DFT results

Crystal, Method, Distance to the nearest Mo atom (at its lowest site) [Å], Height above the clean surface's outermost atom (at its lowest site) [Å], Bader charge (at its lowest site) [e], Magnitude of its Hirshfeld spin moment (at its lowest site) [μB]
adsorbed Ni monomer on Mo(110) stretched biaxially by 1.5%, r2SCAN+rVV10, 2.38, 1.71, -0.42, 0.00